DFT results

r2SCAN meta-GGA predicts that BaRuSi (P4/nmm) has a compression modulus of 25 GPa.